rhombohedral Y₄Te₃ (space group R-3m, #166); DFT (LDA); volume 28.5 Å³ per atom
half-Heusler TiPtGe, +0.8% uniaxial strain parallel to [001]; PET-OMAD-S (machine-learned potential) (remark: without LO-TO splitting); highest-frequency Γ mode without LO–TO splitting 244 1/cm